| formula | space group | system | method | remark | defect concentration for a 10% reduction in lattice thermal conductivity at room temperature [cm⁻³] |
|---|---|---|---|---|---|
| rutile tin dioxide | P42/mnm, tetragonal | manganese on the tin site (Mn_Sn), neutral defect with 3 unpaired electrons, directionally averaged | r²SCAN + T-matrix and Boltzmann transport | this method missed its lab check; leaves out scattering by the defect's spin or reorientation | 6.9e+19 |